{"formula": "Mo + Cs system (two neutral atoms in free space)", "case": "lowest-energy state found, with respect to the isolated atoms", "xc": "scalar-relativistic PBE0", "remark": "not checked against measurements", "interaction energy (0.8 Å apart) [eV]": 653.7, "interaction energy (0.9 Å apart) [eV]": 418.6, "interaction energy (1 Å apart) [eV]": 276.3, "interaction energy (1.1 Å apart) [eV]": 184.6, "interaction energy (1.2 Å apart) [eV]": 124.2, "interaction energy (1.3 Å apart) [eV]": 84.33}
{"formula": "Cs + La system (two neutral atoms in free space)", "case": "lowest-energy state found, with respect to the isolated atoms", "xc": "scalar-relativistic r2SCAN", "remark": "not checked against measurements", "interaction energy (0.8 Å apart) [eV]": 802.4, "interaction energy (0.9 Å apart) [eV]": 517.4, "interaction energy (1 Å apart) [eV]": 345.4, "interaction energy (1.1 Å apart) [eV]": 239.9}
{"formula": "Ca + As system (two neutral atoms in free space)", "case": "lowest-energy state found, with respect to the isolated atoms", "xc": "scalar-relativistic ωB97M-V", "remark": "not checked against measurements", "interaction energy (1.1 Å apart) [eV]": 75.46, "interaction energy (1.2 Å apart) [eV]": 49.54, "interaction energy (1.3 Å apart) [eV]": 32.82, "interaction energy (1.4 Å apart) [eV]": 22.03, "interaction energy (1.5 Å apart) [eV]": 14.98, "interaction energy (1.6 Å apart) [eV]": 10.18}
{"formula": "Be + Tl system (two neutral atoms in free space)", "case": "lowest-energy state found, with respect to the isolated atoms", "xc": "scalar-relativistic Hartree-Fock", "remark": "not checked against measurements; lacks spin-orbit coupling, which matters here", "interaction energy (2.2 Å apart) [eV]": 0.445, "interaction energy (2.4 Å apart) [eV]": 0.125}
{"formula": "He + Au system (two neutral atoms in free space)", "case": "lowest-energy state found, with respect to the isolated atoms", "xc": "scalar-relativistic MP2", "remark": "not checked against measurements", "interaction energy (0.8 Å apart) [eV]": 51.49, "interaction energy (0.9 Å apart) [eV]": 31.46, "interaction energy (1 Å apart) [eV]": 19.35, "interaction energy (1.1 Å apart) [eV]": 11.98, "interaction energy (1.2 Å apart) [eV]": 7.499, "interaction energy (1.3 Å apart) [eV]": 4.797}
{"formula": "an isolated pair of neutral S and Ba atoms", "case": "lowest electronic state found, relative to the separate atoms", "xc": "scalar-relativistic Hartree-Fock", "remark": "not checked against measurements", "interaction energy (2 Å apart) [eV]": 1.454, "interaction energy (2.2 Å apart) [eV]": -1.133}
{"formula": "N + Ru system (two neutral atoms in free space)", "case": "lowest-energy state found, with respect to the isolated atoms", "xc": "scalar-relativistic MP2", "remark": "not checked against measurements", "interaction energy (1 Å apart) [eV]": 26.56, "interaction energy (1.1 Å apart) [eV]": 11.31, "interaction energy (1.2 Å apart) [eV]": 2.530, "interaction energy (1.3 Å apart) [eV]": -2.514}
{"formula": "He + Sn system (two neutral atoms in free space)", "case": "lowest-energy state found, with respect to the isolated atoms", "xc": "scalar-relativistic MP2", "remark": "not checked against measurements", "interaction energy (0.1 Å apart) [eV]": 6729.1, "interaction energy (0.125 Å apart) [eV]": 4644.7, "interaction energy (0.15 Å apart) [eV]": 3382.9, "interaction energy (0.2 Å apart) [eV]": 2013.7, "interaction energy (0.25 Å apart) [eV]": 1306.2, "interaction energy (0.3 Å apart) [eV]": 877.5}
{"formula": "K + Sn system (two neutral atoms in free space)", "case": "lowest-energy state found, with respect to the isolated atoms", "xc": "scalar-relativistic ωB97M-V", "remark": "not checked against measurements", "interaction energy (0.6 Å apart) [eV]": 992.6, "interaction energy (0.7 Å apart) [eV]": 585.2, "interaction energy (0.8 Å apart) [eV]": 360.9, "interaction energy (0.9 Å apart) [eV]": 234.5, "interaction energy (1 Å apart) [eV]": 158.1, "interaction energy (1.1 Å apart) [eV]": 108.9}
{"formula": "Br + Ag system (two neutral atoms in free space)", "case": "lowest-energy state found, with respect to the isolated atoms", "xc": "scalar-relativistic Hartree-Fock", "remark": "not checked against measurements", "interaction energy (1.3 Å apart) [eV]": 47.51, "interaction energy (1.4 Å apart) [eV]": 30.63, "interaction energy (1.5 Å apart) [eV]": 19.55, "interaction energy (1.6 Å apart) [eV]": 12.16, "interaction energy (1.8 Å apart) [eV]": 3.827, "interaction energy (2 Å apart) [eV]": 0.084}
{"formula": "H + Cr system (two neutral atoms in free space)", "case": "lowest-energy state found, with respect to the isolated atoms", "xc": "scalar-relativistic PBE0", "remark": "not checked against measurements", "interaction energy (0.6 Å apart) [eV]": 36.98, "interaction energy (0.7 Å apart) [eV]": 21.72, "interaction energy (0.8 Å apart) [eV]": 12.87, "interaction energy (0.9 Å apart) [eV]": 7.355, "interaction energy (1 Å apart) [eV]": 3.765, "interaction energy (1.1 Å apart) [eV]": 1.401}
{"formula": "P + Ag system (two neutral atoms in free space)", "case": "lowest-energy state found, with respect to the isolated atoms", "xc": "scalar-relativistic ωB97M-V", "remark": "not checked against measurements", "interaction energy (2 Å apart) [eV]": -0.952, "interaction energy (2.2 Å apart) [eV]": -1.642}